DFT results

Compound  Functional  Remark  Result
a single Mg adatom at an A step (with a square microfacet) of Au(111)  transition-state theory on PBEsol with r2SCAN+rVV10's prefactor  the same calculation in r2SCAN+rVV10 missed its lab check on barriers; the adatom is metastable, as it's lower once it enters or rearranges the surface; the prefactor is assumed, and may be tenfold off  rate per path of descending the step by exchange (25 °C) 1.3e+10 s⁻¹; rate per path of descending the step by exchange (100 °C) 3.5e+10 s⁻¹
single Nb adatom at a type-A step edge (square microfacet) of Pt(111)  transition-state theory on PBEsol  the same calculation in r2SCAN+rVV10 missed its lab check on barriers; the adatom is metastable, as it's lower once it enters or rearranges the surface; the prefactor is assumed, and may be tenfold off; only a scale, as the barrier is under 3 kT  rate per path of descending the step by exchange (25 °C) 7.9e+11 s⁻¹; rate per path of descending the step by exchange (100 °C) 1.1e+12 s⁻¹; rate per path of descending the step by exchange (250 °C) 1.6e+12 s⁻¹; rate per path of descending the step by exchange (400 °C) 1.9e+12 s⁻¹
single bismuth adatom at the B-type step edge, with its triangular microfacet, on titanium (0001)  transition-state theory on PBEsol  the same calculation in r2SCAN+rVV10 missed its lab check on barriers; the program warned about an electronic state; the prefactor is assumed, and may be tenfold off; only a scale, as the barrier is under 3 kT  rate per path of descending the step by exchange (25 °C) 4.1e+11 s⁻¹; rate per path of descending the step by exchange (100 °C) 4.9e+11 s⁻¹; rate per path of descending the step by exchange (250 °C) 6e+11 s⁻¹; rate per path of descending the step by exchange (400 °C) 6.7e+11 s⁻¹
single Zr adatom at a close-packed step of Mo(110)  transition-state theory on RPBE with r2SCAN+rVV10's prefactor  the same calculation in r2SCAN+rVV10 missed its lab check on barriers; the prefactor is assumed, and may be tenfold off  rate per path of descending the step by exchange (25 °C) 0.0029 s⁻¹; rate per path of descending the step by exchange (100 °C) 2.7 s⁻¹; rate per path of descending the step by exchange (250 °C) 6500 s⁻¹; rate per path of descending the step by exchange (400 °C) 490000 s⁻¹